DFT results

Compound; Space group; System; Method; Remark; Mass-weighted displacement ΔQ between the charge states (+1/0) [amu^½ Å]; Largest displacement of an atom between the charge states (+1/0) [Å]
quartz (SiO₂); P3₂21; arsenic replacing oxygen (As_{O}), total magnetic moment 0 μB for q = +1 and 1 μB for q = 0; r2SCAN meta-GGA; "the spin is unsure; a lower state was found"; 3.64; 0.29